We ran DFT-r2SCAN on Si(110) with a V3Si overlayer, with interfacial Sr and found that its interface energy is 0.65 J/m².